With DFT-r2SCAN, we obtain for a (112)-oriented AlInLaZn$_{2}$ surface (space group I$\bar{4}$m2) (terminated by Zn over LaInAl) a surface energy σ of 1.03 J/m2.

With DFT-r2SCAN, we obtain for the (100) surface of Cu7Ag (space group P4/mmm) (ending in half a plane of Cu over Cu3Ag) a surface energy σ of 1.64 J/m2.